DFT results

Calculations on an O atom (bonded to 1 In and 2 Ga; 3.16 Å from the defect) at an O vacancy (charge 0; the missing O was bonded to 2 Ga and 2 Zn; nearest metals Ga at 1.5 Å, Zn at 1.8 Å, Zn at 1.9 Å, Ga at 2.4 Å and Zn at 3.5 Å) in a-InGaZnO<sub>4</sub> obtained at a quenching rate of 3 K ps⁻¹ with HSE06 on r2SCAN geometries (remark: such values missed their lab check; a learned potential made the glass; the sign means little, as η is near 1) yield a quadrupole coupling C_Q of ¹⁷O of 4.83 MHz.